## R3c BaB2O4(11-20) on P-3m1 Nd2O2Se(0001)
r²SCAN+rVV10 with HSE06 band edges results
remark: 4f levels left out
valence offset (film less substrate): -3.02 eV
conduction offset (film less substrate): 0.72 eV

## NiWO4(120) deposited on Te2O5(001)
r²SCAN+rVV10 with HSE06 band edges results
valence offset (film less substrate): 0.51 eV
conduction offset (film less substrate): 1.06 eV

## I41/a HfGeO4(001) on P42/nmc HfO2(001)
r²SCAN+rVV10 with HSE06 band edges results
valence offset (film less substrate): -0.23 eV
conduction offset (film less substrate): -0.29 eV

## GaSb(100) deposited on CdZnTe2(001) [zincblende (100)], coincidence cell 4
hybrid DFT (HSE06) results
remark: not checked against measurements
valence offset (film less substrate): 0.49 eV
conduction offset (film less substrate): -0.40 eV

## Ibam SiSe2(010) on R-3m CuFeO2(01-12)
r²SCAN+rVV10 with HSE06 band edges results
valence offset (film less substrate): -0.97 eV
conduction offset (film less substrate): -0.03 eV

## LaRhO3(001) deposited on Cu3TaSe4(110)
r²SCAN+rVV10 with HSE06 band edges results
valence offset (film less substrate): -0.70 eV
conduction offset (film less substrate): -0.95 eV

## 4H SiC(0001)A deposited on HfS2(0001)
r²SCAN+rVV10 with HSE06 band edges results
valence offset (film less substrate): -1.29 eV
conduction offset (film less substrate): 0.00 eV

## I-42d CuGaSe2(101) on I-42d ZnGeAs2(101), fit 2
hybrid DFT (HSE06) results
remark: this method missed its lab check
valence offset (film less substrate): -0.77 eV
conduction offset (film less substrate): -0.45 eV